DFT results

* BaW2O6 (Cmcm), (111) surface: r2SCAN WF 4.43 eV